First-principles data

MgNi2Ga intermetallic in Fm-3m, (1 1 0) surface, 8.3 Å thick film / r2SCAN / workfunction: 4.30 eV